platinum(IV) selenide (Fd-3m, no. 227)
functional: r2SCAN
polycrystalline shear modulus in the Voigt-Reuss-Hill approximation: 24.41 GPa
aggregate Young's modulus Y (VRH): 62.77 GPa
C11: 69.98 GPa
C12: 38.34 GPa
C44: 32.64 GPa

Al4P3As (Pmm2)
functional: GFN1-xTB (tight binding)
polycrystalline shear modulus in the Voigt-Reuss-Hill approximation: 35.88 GPa
aggregate Young's modulus Y (VRH): 91.89 GPa
ν_VRH: 0.280
theoretical Vickers hardness (H_v, empirical model): 5.419 GPa
aggregate compressional wave velocity V_P: 6.636 km s⁻¹
transverse wave speed c_T in a polycrystalline solid: 3.666 km s⁻¹

SnLuSbO6 (P312, no. 149)
functional: vdW-DF2
polycrystalline shear modulus in the Voigt-Reuss-Hill approximation: 71.84 GPa
aggregate Young's modulus Y (VRH): 182.8 GPa
C11: 259.8 GPa
C12: 110.5 GPa
C13: 87.78 GPa

SnHgCu2TeSe3 (Cm, no. 8)
functional: MACE-MPA-0 (machine-learned potential)
polycrystalline shear modulus in the Voigt-Reuss-Hill approximation: 15.87 GPa
aggregate Young's modulus Y (VRH): 42.66 GPa
maximum zone-centre phonon frequency ω_max of the modelled cell: 193.8 1/cm
alloy formation enthalpy from the I-42m parent compounds Cu2HgSnTe4 and Cu2HgSnSe4: 5.953 meV per atom
ν_VRH: 0.344
aggregate compressional wave velocity V_P: 3.271 km s⁻¹

ordered Hf0.5Zr0.5C (P4/mmm, no. 123)
functional: PET-OMAD-S (machine-learned potential)
polycrystalline shear modulus in the Voigt-Reuss-Hill approximation: 147.2 GPa
aggregate Young's modulus Y (VRH): 362.4 GPa
C11: 416.4 GPa
C12: 171.3 GPa
C13: 85.54 GPa
C33: 500.3 GPa

Ca2Pt3Si (R-3m)
functional: PET-MAD-S 1.6 (machine-learned potential)
polycrystalline shear modulus in the Voigt-Reuss-Hill approximation: 63.30 GPa
aggregate Young's modulus Y (VRH): 161.7 GPa
C11: 230.5 GPa
C12: 63.76 GPa
C13: 66.35 GPa
C33: 235.2 GPa

GaLa2Ge (Fm-3m, no. 225)
functional: SevenNet-l3i5 (machine-learned potential)
remark: doubtful: the cell is unstable against strain in DFT
polycrystalline shear modulus in the Voigt-Reuss-Hill approximation: 12.59 GPa
aggregate Young's modulus Y (VRH): 35.27 GPa
C11: 64.47 GPa
C12: 56.85 GPa
C44: 26.37 GPa
ν_VRH: 0.401

AlIn2As2Sb (Cm, no. 8)
functional: PBEsol
polycrystalline shear modulus in the Voigt-Reuss-Hill approximation: 27.20 GPa
aggregate Young's modulus Y (VRH): 69.98 GPa
ν_VRH: 0.286
theoretical Vickers hardness (H_v, empirical model): 4.107 GPa
aggregate compressional wave velocity V_P: 4.186 km s⁻¹
transverse wave speed c_T in a polycrystalline solid: 2.290 km s⁻¹

MgCu2GeSe4 (I-4, no. 82)
functional: PBEsol
polycrystalline shear modulus in the Voigt-Reuss-Hill approximation: 23.48 GPa
aggregate Young's modulus Y (VRH): 62.74 GPa
C11: 82.37 GPa
C12: 53.29 GPa
C13: 54.33 GPa
C33: 85.96 GPa

Mg2Zn5Se7 (R3m)
functional: PET-OMat-S (machine-learned potential)
polycrystalline shear modulus in the Voigt-Reuss-Hill approximation: 22.88 GPa
aggregate Young's modulus Y (VRH): 59.85 GPa
C11: 84.89 GPa
C12: 38.93 GPa
C13: 30.31 GPa
C33: 98.89 GPa

PtCs2Cl2Br2 (Pmm2, no. 25)
functional: PBEsol
polycrystalline shear modulus in the Voigt-Reuss-Hill approximation: 6.18 GPa
aggregate Young's modulus Y (VRH): 15.48 GPa
ν_VRH: 0.253
aggregate compressional wave velocity V_P: 2.081 km s⁻¹
transverse wave speed c_T in a polycrystalline solid: 1.197 km s⁻¹

ordered Hg0.125Zn0.875S0.875Se0.125 (P3m1, no. 156)
functional: PBEsol
polycrystalline shear modulus in the Voigt-Reuss-Hill approximation: 29.97 GPa
aggregate Young's modulus Y (VRH): 79.12 GPa
C11: 114.2 GPa
C12: 55.12 GPa
C13: 45.53 GPa

LaCoCu2 (R3m)
functional: PET-OMat-S (machine-learned potential)
polycrystalline shear modulus in the Voigt-Reuss-Hill approximation: 25.33 GPa
aggregate Young's modulus Y (VRH): 68.39 GPa
C11: 136.1 GPa
C12: 52.62 GPa
C13: 45.58 GPa
C33: 123.9 GPa

K2TeCl4 (I4/mmm)
functional: PET-MAD-S 1.6 (machine-learned potential)
polycrystalline shear modulus in the Voigt-Reuss-Hill approximation: 6.80 GPa
aggregate Young's modulus Y (VRH): 17.51 GPa
C11: 31.05 GPa
C12: 9.52 GPa
C13: 5.79 GPa
C33: 22.34 GPa

Ga2Re2YC (P4/mmm, no. 123)
functional: MACE-MPA-0 (machine-learned potential)
polycrystalline shear modulus in the Voigt-Reuss-Hill approximation: 71.73 GPa
aggregate Young's modulus Y (VRH): 190.5 GPa
C11: 374.1 GPa
C12: 127.5 GPa
C13: 121.9 GPa
C33: 222.8 GPa

WTiCdO6 (P312, no. 149)
functional: PET-OMAD-S+D3(BJ) (machine-learned potential)
polycrystalline shear modulus in the Voigt-Reuss-Hill approximation: 54.78 GPa
aggregate Young's modulus Y (VRH): 144.8 GPa
C11: 283.0 GPa
C12: 150.0 GPa
C13: 83.01 GPa
C33: 138.0 GPa